Simulation summary

Task: estimate the DFT-r2SCAN result for UNpSe5 [P4_2mc].
Answer: V/N 23.4 A^3/atom

Q: What does DFT-r2SCAN give for Na2CoMnO4 [Imma]?
A: The V/N is 9.8 A^3/atom.

Q: What does DFT-PBE give for Nb3W [Pm-3n]?
A: The V/N is 17.9 A^3/atom.

Task: estimate the DFT-r2SCAN result for La3AsO6 [P1].
Answer: V/N 16.1 A^3/atom

Task: estimate the DFT-r2SCAN result for NaLiMn3S4 [Fmm2].
Answer: V/N 21.8 A^3/atom

Q: What does r2SCAN+U give for Pr2NiZrO6 [P2_1/c]?
A: The V/N is 13.0 A^3/atom.

Q: What does r2SCAN+U give for Sr3CoPdO5 [C2/c]?
A: The V/N is 14.4 A^3/atom.

Q: What does r2SCAN+rVV10 give for Rb2Pt3Se4 [Fddd]?
A: The V/N is 26.6 A^3/atom.

Task: estimate the DFT-r2SCAN result for K2BaFe6O11 [P4bm].
Answer: V/N 15.6 A^3/atom

Q: What does DFT-r2SCAN give for KMgAl2P3 [P42/mmc]?
A: The V/N is 23.4 A^3/atom.

Task: estimate the DFT-PBE result for Ca8Ni [Fm-3m].
Answer: V/N 38.2 A^3/atom

Q: What does r2SCAN+U give for Li2Ni3TeO8 [C2/m]?
A: The V/N is 10.3 A^3/atom.